Computed values

Compound; Space group; Method; Result
monoclinic AgVNO5; P2_1/m; r2SCAN+U+rVV10; "volumetric mass density 4.21 g cm⁻³; formation energy ΔEcp relative to the most competing phases 61 meV/atom"
NaBiTc2O6; R32; SCAN; volumetric mass density 7.40 g cm⁻³
trigonal WO; P-3m1; DFT-r2SCAN; "volumetric mass density 12.71 g cm⁻³; atomisation energy per atom 6.80 eV atom⁻¹; DOS(EF) 0.17 per eV per atom"
tetragonal Fe9Sn; P4/mmm; DFT-r2SCAN; "volumetric mass density 8.06 g cm⁻³; formation energy ΔEcp relative to the most competing phases 91 meV/atom; atomisation energy per atom 4.43 eV atom⁻¹; DOS(EF) 0.60 per eV per atom"